According to HSE06, near-interface Si_C in SiO₂/4H-SiC (polar faces) (Si-coordinated site (CN = 4) in 4H-SiC, d = 1.1 Å from interface 1, (0001) Si face in contact with SiO₂) (remark: one site in one model) has a total spin magnetisation in charge state +1 of 1 μ_B, a nearest-neighbour distance of the Si atom (Si–Si), q = +1 of 2.195 Å, an intrinsic atomic orbital (IAO) partial charge of Si in charge state +1 of -0.15 e and a highest Hirshfeld atomic spin density, on Si, q = +1 of 0.26 μ_B.

According to scalar-relativistic ωB97M-V, an isolated pair of neutral Nb and I atoms (lowest electronic state found, relative to the separate atoms) (remark: not checked against measurements) has an E_int at R = 0.8 Å of 626.8 eV, an E_int at R = 0.9 Å of 399.5 eV, an E_int at R = 1 Å of 265.0 eV, an E_int at R = 1.1 Å of 178.8 eV, an E_int at R = 1.2 Å of 121.5 eV and an E_int at R = 1.3 Å of 83.27 eV.